Computed values

Swarts reagent (Pnma) by r2SCAN+D4 -> net spin moment 0.00 μB/atom
Cs₂AgAuS₂ (Pmma) by r2SCAN meta-GGA -> net spin moment 0.00 μB/atom
Li10Fe2N7 (P1) by r2SCAN meta-GGA -> net spin moment 0.16 μB/atom
LuGa3 (Pm-3m) by r2SCAN meta-GGA -> net spin moment 0.00 μB/atom
ErMo₂Al₄C (I4/mmm) by r2SCAN meta-GGA (remark: 4f moments left out) -> net spin moment 0.00 μB/atom
CsBaNbSe₄ (P2₁) by GGA-PBE -> net spin moment 0.00 μB/atom
layered Li₂MnO₃ by r2SCAN meta-GGA -> net spin moment 0.00 μB/atom
Tl₂AgCrF₆ (Fm3̄m) by GGA-PBE -> net spin moment 0.00 μB/atom
barium hydride nitride (R3̄m) by r2SCANh -> net spin moment 0.00 μB/atom
Bi8B27O36F9 (P1) by r2SCAN+rVV10 -> net spin moment 0.00 μB/atom
calcium zirconium trioxide (R3c) by r2SCAN meta-GGA -> net spin moment 0.00 μB/atom
K₂Ag₂SnSe₄ (P2/c) by r2SCAN+rVV10 -> net spin moment 0.00 μB/atom
potassium hexafluoroiodate(V) (F4̄3m) by PBE0 -> net spin moment 0.00 μB/atom
AlSe (R3m) by r2SCAN+rVV10 -> net spin moment 0.00 μB/atom
ZnCo₄Fe₃O₈ (R3̄m) by r2SCAN meta-GGA -> net spin moment 0.25 μB/atom
orthorhombic perovskite sodium trifluoromanganate by HSE06 hybrid DFT -> net spin moment 0.00 μB/atom
V₄GeB₄C (R3m) by r2SCAN meta-GGA -> net spin moment 0.00 μB/atom
Re2Be3B (P63/mmc) by GGA-PBE -> net spin moment 0.00 μB/atom
Li₆Ni₁₃Si₆O₃₂ (P1̄) by r2SCAN+U (remark: the magnetic order is undecided) -> net spin moment 0.32 μB/atom
Cs₂AlF₇ (P4/mmm) by r2SCAN meta-GGA -> net spin moment 0.00 μB/atom
VBO₄ (I4̄) by r2SCAN+rVV10 -> net spin moment 0.00 μB/atom
kesterite CZGeS by r2SCAN+rVV10 -> net spin moment 0.00 μB/atom
Th₃Ni₃Sb₄ (I4̄3d) by r2SCAN+rVV10 -> net spin moment 0.00 μB/atom
hafnium(IV) selenide (P4₂/mnm) by r2SCAN meta-GGA -> net spin moment 0.00 μB/atom